DFT results

Within LAK ΔSCF on r2SCAN geometries, the nearest metal to an H on metal at an O vacancy holding one H (charge -1; with two electrons trapped on metals) in amorphous In-Ga-Zn oxide (In:Ga:Zn = 10:1:1) (remark: not checked against measurements; a learned potential made the glass; most sites may ionize in a larger cell; some sites aren't minima in HSE06; some sites include a lasting rearrangement of the glass; most sites are probably less stable than at charge +1) is found to have a scatter (1σ) of the core-level In 3d binding-energy shift (over 17 sites where that is In) of 0.25 eV.